Calculated properties

When Ga₈Ir₃Lu₃ (Immm) is calculated with r2SCAN, the atomic volume is 17.4 Å³/atom.